[DFT-PBEsol] RbLiTaNbO6 (space group R3m): lowest optical phonon at the zone centre (negative if imaginary) = 72.42 cm⁻¹
[PET-MAD-S 1.6 (machine-learned potential)] rhombohedral YScGa2N4 (space group R3m) (remark: without LO-TO splitting): highest zone-center phonon frequency = 675 cm-1
[DFT-PBE] monoclinic Sr2InSbN4 (space group C2/m), under biaxial strain of -1.5% in the (001) plane: energy relative to the unstrained cell = 4.813 meV/atom, mean in-plane stress, positive in tension = -3.444 GPa
[DFT-PBEsol] CdHg2S3 (space group C2): volume = 23.1 Å³/atom